formula & space group & case & theory & remark & specific surface energy [J m⁻²] \\
\hline
Zr8Au & I4/mmm & (101) surface, 11.6 Å film & r2SCAN+SOC & - & 1.7 \\
CaScTiPt$_{2}$(100) slab & I$\bar{4}$m2 & 6.6 Å film & GGA-PBEsol & - & 1.4 \\
Na2TlPS4 & I-42m & (100) surface, 7.0 Å film & r²SCAN & - & 0.3 \\
V4Ru4Ni5 & I4/m & (100) surface, 9.2 Å film & GGA-PBEsol & - & 3.1 \\
CrRu3 & Imm2 & (100) surface, 6.7 Å film & GGA-PBEsol & doubtful & 3.5 \\
HfAgZn(11$\bar{2}$0) slab & P$\bar{6}$m2 & 4.5 Å film & PET-MAD-S 1.6 (machine-learned potential) & - & 1.5 \\
Sc$_{4}$IrCu$_{2}$Zn(10$\bar{1}$0) slab & R$\bar{3}$m & 5.3 Å film & rev-vdW-DF2 & doubtful: it includes the strain energy of another functional's geometry & 1.7 \\
Mg$_{4}$PtCu(100) slab & I422 & 12.8 Å film & optB86b-vdW & doubtful: it includes the strain energy of another functional's geometry & 1.2 \\
BaSrSi(110) slab & F$\bar{4}$3m & 5.5 Å film & DFT-LDA & - & 0.6 \\
Rb$_{4}$GaI$_{5}$(100) slab & I4 & 16.9 Å film & GGA-PBEsol & - & 0.1 \\
WO$_{2}$(110) slab & Fm$\bar{3}$m & 6.9 Å film & r2SCAN+rVV10 & doubtful: it includes the strain energy of another functional's geometry & 1.4 \\
Ba$_{4}$SrAu(010) slab & P2$_{1}$/m & 12.5 Å film & DFT-LDA & doubtful: it includes the strain energy of another functional's geometry & 0.6 \\
HfPtPd$_{2}$(100) slab & I4/mmm & 7.9 Å film & PET-OMat-S (machine-learned potential) & - & 1.9 \\
FePd3Cu & Cmcm & (110) surface, 7.6 Å film & MS-B86bl & doubtful: it includes the strain energy of another functional's geometry & 1.9 \\
Pb$_{2}$HgO$_{2}$Cl$_{2}$(010) slab & C2/m & 9.7 Å film & GGA-PBEsol & - & 0.4 \\
Rb2RuCl5Br & I4mm & (100) surface, 7.0 Å film & GGA-PBEsol & - & 0.1 \\